Simulation summary

Formula  Symmetry  System  Method  Theoretical maximum gap around the Fermi energy [eV]  Theoretical HOMO-LUMO energy gap ΔE$_{HL}$ [eV]
HgCdBe$_{2}$Te$_{4}$  I$\bar{4}$  neutral Te-site vacancy (V$_\text{Te}$), 40 atoms/cell  DFT (PBEsol)  1.290  1.290